First-principles data

crystal; space group; case; method; remark; result
PdYMg₂; Cmcm, no. 63; Au dopant on a Pd site, sublattice concentration 1/6; r²SCAN+SOC; doubtful: it includes the strain energy of another functional's geometry; ΔE_sub -0.15 eV
TiSi₃O₈; P3, no. 143; neutral vacant O site (site 1 of 4), 36-atom cell, chemical potentials of the pure elements; MACE-MPA-0 (machine-learned potential); -; defect formation energy 5.92 eV
Ir4InSe8; I-4m2; neutral In-on-Se antisite (3-fold site), 26-atom cell; r2SCAN; -; "average outward breathing displacement of the defect's nearest neighbours -0.117 Å; greatest distance moved by any host atom 0.184 Å"
SrB₂C₂; I4/mcm, no. 140; -; HSE06; -; "lattice constant a 5.381 Å; cell parameter along the c axis 8.149 Å; ρ_calc 3.751 g/cm^3; mean nearest-neighbour distance 1.805 Å; shortest interatomic contact 1.538 Å"
kesterite ZnAg₂GeSe₄; -; Cl dopant on a Se site, sublattice concentration 1/16; HSE06; -; ΔE_sub 0.26 eV
InGeO₃; P3̄1m, no. 162; -; r2SCAN; -; directionally averaged hole effective mass (harmonic mean) 0.849 m₀
Pt₂NbMg(110); P4/mmm, no. 123; 10.1-Å-thick slab; MS-PBEl; -; electronic density of states near the Fermi level (within about 0.2 eV) 0.613 states/eV per atom
Heusler TiPd2Al; Fm-3m; (110) surface, 19.7 Å film; r2SCAN; -; electron work function 4.30 eV
AgTeF₆; Fm3̄m, no. 225; -; PBEsol; -; bulk modulus B 46 GPa
copper molybdate-III; P1̄, no. 2; Pd dopant on a Cu site, sublattice concentration 1/4; HSE06; "not the ground state; doubtful: it includes the strain energy of another functional's geometry"; ΔE_sub 0.81 eV
Al₂In₅PAs₆; Imm2, no. 44; neutral H interstitial defect, supercell of 28 atoms; PBEsol; doubtful; "total magnetic moment per cell 0.275 Bohr magnetons; maximum atom-resolved spin moment 0.011 Bohr magnetons"
ordered Mg₀.₆Hg₀.₄Se; I4̄m2, no. 119; P dopant on a Se site (next to 4 Hg), sublattice concentration 1/25; HSE06; doubtful: a missing or small moment may come from starting with too little spin, or none; ΔE_sub 1.95 eV
NiIrO₄; I4₁md, no. 109; N dopant on an O site (next to 2 Ir and 1 Ni), sublattice concentration 1/16; PBEsol+DMFT; -; "largest paramagnetic-state d-shell local moment at long times 0.758 Bohr magnetons; largest instantaneous d-shell moment m_inst 1.389 Bohr magnetons"
ZrTaSn2S8; P2/m; -; HSEsol; -; electronic density of states near the Fermi level (within about 0.4 eV) 0.183 states/eV per atom
ordered Cd₀.₇₅Zn₀.₂₅S; P3m1, no. 156; Ga dopant on a Zn site (site 1 of 2), sublattice concentration 1/6; r2SCAN; -; ΔE_sub 1.41 eV
Pt₂Sc₂Mg(100); P4/mbm, no. 127; 11.2-Å-thick slab; PET-OMAD-S (machine-learned potential); -; specific surface energy 1.52 J/m^2
Cu₂Sc₂Sr₃O₅Se₂; I4/mmm, no. 139; S dopant on a Se site, sublattice concentration 1/4; PET-MAD-S 1.6 (machine-learned potential); -; ΔE_sub -0.20 eV
IrSrSi; P4/nmm, no. 129; -; PBEsol; -; "electronic density of states near the Fermi level (within about 0.2 eV) 0.497 states/eV per atom; G_VRH 38.59 GPa; isotropic Young's modulus in the Voigt–Reuss–Hill (VRH) scheme 89.48 GPa; elastic tensor component C11 173.6 GPa; elastic tensor component C12 57.38 GPa; elastic tensor component C13 19.80 GPa"
SnAgBa; P2₁3, no. 198; -; SevenNet-0 (machine-learned potential); -; minimum optical phonon frequency ω_min at the Γ point (imaginary modes negative) 22.79 cm-1
Ti₃NTe; Cmcm, no. 63; neutral vacant Ti site (site 1 of 2), supercell of 30 atoms; r²SCAN+SOC; -; electronic density of states near the Fermi level (within about 0.4 eV) 0.677 states/eV per atom
Nb2PtPd9; P4/mmm; neutral Pt-on-Nb antisite, 24-atom cell; r2SCAN; -; electronic density of states near the Fermi level (within about 0.4 eV) 0.658 states/eV per atom
zirconia (ZrO₂); C2/m, no. 12; neutral vacant Zr site (site 1 of 2), in the oxygen-rich limit, using a cell of 36 atoms; HSE06; doubtful: two programs disagree under PBEsol; defect formation energy 8.42 eV
Al₂CoRh; Fm3̄m, no. 225; Fe dopant on a Co site, sublattice concentration 1/8; r²SCAN+rVV10; -; electronic density of states near the Fermi level (within about 0.4 eV) 0.297 states/eV per atom
WMoS3Se; -; neutral S vacancy (site 3 of 3) in a sheet, 36-atom cell, from the pure elements; r2SCAN; -; defect formation energy 3.27 eV
MoTa₃(110); Fm3̄m, no. 225; 6.9-Å-thick slab; HSE06; -; electronic density of states near the Fermi level (within about 0.2 eV) 0.811 states/eV per atom
HgCa₂Br₆; C2/m, no. 12; -; HSE06+D3(BJ); -; "theoretical largest energy gap near the Fermi level 3.045 eV; theoretical gap between the highest occupied and lowest unoccupied levels 3.045 eV"
GaPtSr; P6̄m2, no. 187; neutral N interstitial defect, supercell of 24 atoms; HSE06; -; electronic density of states near the Fermi level (within about 0.4 eV) 0.383 states/eV per atom
GaAl₂InAs₂Sb₂; Cm, no. 8; -; r2SCAN; -; "directionally averaged hole effective mass (harmonic mean) 0.187 m₀; G_VRH 33.69 GPa; isotropic Young's modulus in the Voigt–Reuss–Hill (VRH) scheme 84.98 GPa; energy of mixing ΔE_mix (reference states: InAl₃As₂Sb₂ and InGa₃As₂Sb₂, both in space group Cm) -8.511 meV per atom; Poisson's ratio (Hill) 0.261; empirically predicted hardness H_V 5.087 GPa"
MnSrSi; -; slab cut parallel to the (100) plane, approximately 10 Å thick, indexed in the ordered unit cell, with La on the outermost Sr sites; optPBE-vdW; doubtful; magnetic moment 0.33 μ_B/atom
HfBaAs₂O₈; P3̄, no. 147; Ge dopant on an As site, sublattice concentration 1/6; PET-OMat-S (machine-learned potential); -; ΔE_sub 0.37 eV
GaFeV; -; slab cut parallel to the (110) plane, slab thickness of about 10 Å; optB88-vdW; -; electron work function 4.61 eV
Na3LiB4C4; P-6m2; -; PBEsol; -; enthalpy of formation -0.09 eV atom⁻¹